Calculated properties

Task: estimate the vdW-DF-cx result for NbTaLiNaO₆ (R3) (+0.75% biaxial strain in the (0001) plane).
Answer: average volume per atom 11.6 Å³ per atom